Computed values

Task: estimate the r2SCAN+rVV10 result for a lone Al ad-atom on W(100) (remark: this method missed its lab check on metal adatoms; the program warned about an electronic state; the slab's magnetism may be an artefact).
Answer: atomic adsorption energy with respect to the isolated atom (negative means binding) -5.253 eV

Q: What does DFT (r2SCAN) give for cleavage on the (100) plane of SrO (Fm-3m) (cut between atomic planes 2.58 Å apart, with Sr and O outermost on both sides)?
A: The rigid decohesion energy at an opening of 1.4 Å is 0.976 J/m², the rigid decohesion energy at an opening of 1.9 Å is 1.131 J/m², the rigid decohesion energy at an opening of 2.6 Å is 1.228 J/m², the rigid decohesion energy at an opening of 3.6 Å is 1.269 J/m² and the energy per unit area to pull the two halves far apart without relaxation is 1.279 J/m².

Q: What does LC-ωPBE-D3(BJ)/SMD//B3LYP-D4 give for the aqueous cleavage of the Si-H bond of Si-H on the dimer of a nine-atom cage cut from Si(100) and capped with H (a cluster model of silicon) by F⁻ (extra explicit waters: 3, etchant: 1 M, mechanism: associative) (remark: this method missed its lab check)?
A: The activation free energy at 25 °C (largest rise from the reactants or any earlier minimum) is 147.2 kJ/mol and the log10 of the pseudo-first-order Eyring rate constant per bond in s⁻¹ at 25 °C and 1 mol/L etchant is -13.0.

Q: What does binary-encounter-Bethe (BEB) theory on G0W0 levels//ωB97X-D3(BJ) give for gaseous SiF(OEt) (name: ethoxofluorosilicon) (remark: not checked against measurements)?
A: The electron energy at which the ionization cross section peaks is 82 eV.

Q: What does binary-encounter-Bethe (BEB) theory on Hartree-Fock orbitals with an ωB97M-V threshold give for gaseous FeI(CO)4 (name: tetracarbonyliodoiron) (remark: not checked against measurements)?
A: The σ_ion (total, electron impact, 10 eV) is 0.385 Å².

Q: What does RPBE//rev-vdW-DF2 give for the H abstraction step Rh(N,N′-dimethylacetamidinate)(CO)2* → Rh(CH3NC(CH3)NCH2)(CO)2* + H* on rhodium(111) at a C2H5 precoverage of 5.1 nm⁻² (1.57 nm² cell, Me-amd: N,N'-dimethylacetamidinate)?
A: The ΔEa,app (covered − clean), with gas-phase reference states is 3.81 eV.

Q: What does HSE06 on r2SCAN geometries give for an O atom (bonded to 3 In and 1 Zn; to 2 In and 2 Zn without the defect; 2.44 Å from the defect) at an O vacancy holding one H (charge +1; as H on metal; the missing O was bonded to 2 In and 2 Zn; nearest metals Zn at 1.8 Å, Zn at 2.0 Å, In at 2.1 Å, In at 3.0 Å and In at 3.7 Å) in amorphous In-Zn oxide (In:Zn = 2:1) (remark: such values missed their lab check; a learned potential made the glass; includes a lasting rearrangement of the glass)?
A: The NQCC C_Q for ¹⁷O is -2.61 MHz.

Q: What does hybrid DFT (HSE06) give for a defect pair of beryllium on a lattice site and oxygen on a lattice site in carbon (Fd-3m, no. 227) (charge -1, spin 1/2, about Cs symmetry, nucleus: C with 4 C at 1.53 to 1.55 Å, 2.32 Å from the atom with the most spin, mean of 2 alike)?
A: The smallest-magnitude principal component of the carbon-13 HFC tensor is 38.9 MHz, the middle principal component of the carbon-13 HFC tensor (ordered by magnitude) is 39.3 MHz, the largest-magnitude principal component of the carbon-13 HFC tensor is 52.4 MHz and the core-polarization contribution to the ¹³C isotropic hyperfine coupling constant is -3.63 MHz.

Q: What does LC-ωPBE-D3(BJ)/SMD//B3LYP-D4 give for the conversion of Si(NH2)3(NHSiH3) and H2O2 to NH3 and Si(NH2)2(OOH)(NHSiH3) in an aqueous medium (1 M undissociated species in pure water, implicit solvent only) (remark: checked against only a few measurements)?
A: The ΔG at 25 °C is -32.1 kJ/mol.

Q: What does DFT (r2SCAN) give for a potassium-on-nickel substitution in trinickel silicide (Pm-3m, no. 221) (remark: not checked against measurements)?
A: The K impurity formation energy, referenced to bulk K and bulk Ni is 7.10 eV.

Task: estimate the ωB97X-D3(BJ) result for the gas-phase reaction between SnCl2 and SiHCl yielding the insertion product Sn(SiHCl2)Cl.
Answer: ΔS of reaction at 1 bar and 298 K -159.6 J/(mol K) and zero-point energy difference (products minus reactants) 10.2 kJ/mol

Q: What does r2SCAN-D4//ωB97X-D3(BJ) give for the bimolecular gas-phase exchange HfF4 + BCl3 → HfClF3 + BCl2F (remark: not checked against measurements)?
A: The H(products) − H(reactants) at 298 K is -39.1 kJ/mol.

Task: estimate the r2SCAN+rVV10 with PBEsol's Born charges and ε∞ result for Pb-doped Sr5Ti4O13 (Ruddlesden-Popper phase, 2 Sr replaced per 2 formula units) (minimum-energy arrangement found, unstressed, SG P-1, Ruddlesden-Popper parent axes a ≤ b, single domain, T = 0 K, fixed strain) (remark: this method missed its lab check).
Answer: a-axis relative permittivity between −1 and +1 MV/cm 166, P_ind along a at 1 MV/cm 14.57 μC/cm2 and energy storage density (ESD) for a field of 1 MV/cm parallel to a 5.51 J/cm³

Q: What does rev-vdW-DF2 give for the reaction Ir(CH2CHCH2)(CO)3* + O* → Ir(CH2CCH2)(CO)3* + OH* on Ir(211) precovered with 7.7 O per nm² (1.82 nm² cell) (remark: this method missed its lab check on clean surfaces' barriers; an adsorbed state may be short-lived; it may split as it lands; the barrier may be too high, as the path starts above the reactants' lowest state)?
A: The Ea relative to separately adsorbed reactants is 1.87 eV.

Q: What does r2SCAN+rVV10 give for the reaction 1/2 O2(g) → O(surface) on Ge(110)–H (one H per surface Ge) after uptake of 4.4 O per nm² (cell area 1.36 nm²) (remark: this method missed its lab check on metals)?
A: The ΔEr averaged over coverage from 0 to this value is -2.77 eV and the average reaction energy from 1.5 per nm² to this coverage is -2.83 eV.

Task: estimate the LAK on r2SCAN geometries result for O-doped AlAs (F-43m, 6.8×10²⁰ cm⁻³, 3.12% of As sites substituted) (ordered neutral dopants, r2SCAN lattice parameters of the pristine host, site symmetry 3m, spin-orbit coupling neglected) (remark: not checked against measurements).
Answer: total magnetization per dopant atom 1 Bohr magnetons, spin magnetic moment at the O site 0.06 Bohr magnetons and magnetic moment on the nearest neighbors of O 0.18 Bohr magnetons

Task: estimate the HSE06 ΔSCF on r2SCAN geometries result for a defect pair of a magnesium-on-hafnium substitution and a zirconium-on-hafnium substitution in monoclinic hafnium oxide (P2_1/c, no. 14) (charge -2, atom: O with 1 Zr at 1.99 Å, 1 Hf at 2.07 Å and 1 Mg at 2.07 Å, 2.0 Å from the defect) (remark: such values missed their lab check).
Answer: ΔEB(O 1s) relative to the same site in the perfect lattice -0.97 eV and O 1s core-level shift with respect to the site-averaged pristine bulk value -1.23 eV

Task: estimate the DFT (PBEsol) result for Co (P63/mmc) (in shear on (10-10) along [-12-10], other stresses relaxed).
Answer: energy increase ΔE relative to the unsheared crystal at 17.5% shear strain 76.0 meV per atom

Task: estimate the DD-PBE0 on HSE06 geometries result for a defect pair of an yttrium-on-lanthanum substitution and an oxygen vacancy defect in hexagonal lanthanum oxide (P-3m1, no. 164) (charge +1, spin 1/2, on the O site with 6 La at a mean 2.73 Å, about Cs symmetry, nucleus: La with 6 O at 2.31 to 2.76 Å, 3.89 Å from the atom with the most spin, mean of 2 alike).
Answer: Voronoi spin population of the atom 0.118 electrons

Task: estimate the r2SCAN+rVV10 result for Na-doped polar orthorhombic Hf0.5Zr0.5O2 (Pca2₁) with Na on 6.25% of cation sites and charge-compensating vacancies on 4.69% of O sites (zero stress, one Hf15Zr15Na2O61 special quasirandom structure (SQS)).
Answer: volume/cation 33.64 Å3 and mean anion polar displacement (fluorite reference) 0.224 Å

Q: What does HSE06+D3(BJ) give for an O dangling bond (backed by one Al and one H) with added H near the interface of amorphous Al2O3 on monolayer WSe2 (distance from interface 2 into the amorphous Al2O3: 0.8 Å) (remark: one site in one model)?
A: The integrated spin density in charge state 0 is 0.00 Bohr magnetons.

Task: estimate the transition-state theory with Eckart tunneling on PW6B95-D3(BJ)//ωB97X-D3(BJ) result for the protolytic elimination of CH4 from BI(CH3)2 + HI to form BI2CH3 in the gas phase (remark: the same calculation in ωB97M-V missed its lab check on rates).
Answer: common logarithm of the high-pressure limiting rate coefficient in cm³ molecule⁻¹ s⁻¹ at 100 °C -26.7, common logarithm of the high-pressure limiting rate coefficient in cm³ molecule⁻¹ s⁻¹ at 200 °C -24.0, common logarithm of the high-pressure limiting rate coefficient in cm³ molecule⁻¹ s⁻¹ at 300 °C -22.2 and common logarithm of the high-pressure limiting rate coefficient in cm³ molecule⁻¹ s⁻¹ at 400 °C -20.9

Q: What does r2SCAN with HSE06 band edges give for interstitial Pd in GaAl7N8 (Cm) (an ordered alloy) (remark: a lower state may be missing; less sure for a partly filled d or f shell; a charge may not be stable; an unsure finite-size correction; the host's gap may be too narrow)?
A: The ε(+4/+3) − Ev is 0.05 eV and the Ec − ε(+4/+3) is 5.18 eV.

Task: estimate the hybrid DFT (HSE06) result for a defect pair of a hafnium-on-silicon substitution and antisite silicon on the nitrogen sublattice in beta-silicon nitride (P6_3/m, no. 176) (charge 0, spin 1/2, on the N site with 3 Si at a mean 1.74 Å, about C1 symmetry, nucleus: Si with 4 N at 1.71 to 1.73 Å, 5.14 Å from the atom with the most spin).
Answer: Voronoi spin population of the atom 0.004 electrons, s-projected spin magnetization within the atom's PAW sphere 0.001 electrons, local p-channel spin population (PAW-sphere projection) 0.002 electrons and integrated d spin density inside the atomic PAW sphere 0.001 electrons

Task: estimate the HSE06 on r2SCAN geometries result for an In atom (neighbours O at 2.15, 2.20, 2.21, 2.21 and 2.45 Å; H at 1.83 Å; nearest metal In at 3.00 Å; 1.83 Å from the defect) at an O vacancy holding two H (charge 0; as two H on metals; the missing O was bonded to 1 In and 2 Ga; nearest metals Ga at 1.8 Å, In at 2.2 Å, Ga at 2.4 Å, Ga at 3.4 Å and Ga at 3.8 Å) in amorphous In-Ga-Zn oxide (In:Ga:Zn = 2:3:1) (remark: such values missed their lab check, which had only other elements; a learned potential made the glass).
Answer: ¹¹⁵In quadrupolar coupling constant C_Q -281 MHz and η (EFG) 0.27

Q: What does hybrid DFT (HSE06) give for a defect pair of a carbon-on-oxygen substitution and a gallium-on-aluminum substitution in alpha-alumina (charge 0, spin 1, about C1 symmetry, nucleus: C with 1 Ga at 1.90 Å and 3 Al at 1.94 to 2.13 Å, part of the defect and with the most spin)?
A: The carbon-13 contact hyperfine coupling is 24.3 MHz, the anisotropic ¹³C HFC A_aniso (A∥ = A_iso + 2A_aniso) is -34.8 MHz, the Voronoi spin population of the atom is 1.425 electrons, the s-projected spin magnetization within the atom's PAW sphere is 0.033 electrons and the local p-channel spin population (PAW-sphere projection) is 0.759 electrons.

Q: What does PBEsol on HSE06 geometries give for a defect pair of a magnesium-on-aluminum substitution and a sulfur-on-nitrogen substitution in wurtzite aluminum nitride (charge +1, spin 1/2, about Cs symmetry, nucleus: N with 3 Al at 1.90 to 1.96 Å and 1 Mg at 2.12 Å, with the most spin)?
A: The ¹⁴N isotropic hyperfine coupling constant is 10.3 MHz, the axial part b of the ¹⁴N hyperfine interaction (A∥ = a_iso + 2b) is 21.3 MHz, the CQ(¹⁴N) is 3.11 MHz and the Voronoi spin population of the atom is 0.457 electrons.

Task: estimate the r2SCAN-D4//ωB97X-D3(BJ) result for an intermediate species in the vapor-phase ligand exchange of MoF5 with AlI3 producing MoF4I and AlFI2 (doublet (S = 1/2), with the breaking bond not yet broken and the forming bond already formed) (remark: not checked against measurements).
Answer: H − H(separated reactants) at 298 K -138.2 kJ/mol

Task: estimate the transition-state theory on RPBE with r2SCAN+rVV10's prefactor result for a single Ni adatom on Os(0001) (remark: the same calculation in r2SCAN+rVV10 missed its lab check on barriers).
Answer: Γ_hop per path in the easiest direction at 25 °C 2.4e+07 s⁻¹, Γ_hop per path in the easiest direction at 100 °C 2.6e+08 s⁻¹, Γ_hop per path in the easiest direction at 250 °C 4.1e+09 s⁻¹ and Γ_hop per path in the easiest direction at 400 °C 1.9e+10 s⁻¹

Q: What does hybrid DFT (HSE06) give for a defect pair of an aluminum-on-tin substitution and an aluminum-on-tin substitution in rutile tin dioxide (P4_2/mnm, no. 136) (charge -1, spin 1/2, about Cs symmetry, nucleus: Al with 6 O at 1.89 to 2.11 Å, part of the defect, 2.11 Å from the atom with the most spin) (remark: the isotropic part lacks core polarization)?
A: The ²⁷Al isotropic hyperfine coupling constant is -13.6 MHz and the ²⁷Al anisotropic hyperfine constant b (A∥ = a + 2b) is 0.86 MHz.

Q: What does r2SCAN on HSE06 geometries give for a defect pair of a gallium-on-titanium substitution and an oxygen vacancy defect in rutile (titanium dioxide) (charge +2, spin 1/2, about C1 symmetry, nucleus: O with 1 Ga at 2.02 Å and 2 Ti at 2.14 to 2.18 Å, with the most spin)?
A: The nuclear quadrupole coupling constant of ¹⁷O is -12.1 MHz and the Voronoi spin population of the atom is 0.817 electrons.

Task: estimate the DFT (r2SCAN) result for a tellurium-on-oxygen substitution in wurtzite zinc oxide (P6_3mc, no. 186) (most stable geometry for each charge state) (remark: not checked against measurements).
Answer: ε(+1/0) − Ev 0.17 eV, dε(+1/0)/dP, referenced to the VBM -8 meV/GPa and ∂(E_CBM − ε(+1/0))/∂P 18 meV/GPa